* Rh(EtCp)(cod) adsorbed on Rh(111) precovered with 1.3 (EtCp) per nm², 1.57 nm² cell, cod: 1,5-cyclooctadiene: rev-vdW-DF2 closest C(ads)–Rh(surf) contact 2.25 Å, r_max(C–C), adsorbate-internal bonds 1.54 Å, longest rhodium-carbon bond length in the adsorbate 2.40 Å